{"formula": "Cd3HgZn6S10", "sg": "Pm", "xc": "DFT-LDA", "remark": "doubtful: it includes the strain energy of another functional's geometry", "energy of mixing from Hg2Zn3S5 and Cd2Zn3S5 in the R3m structure [meV/atom]": -1.397}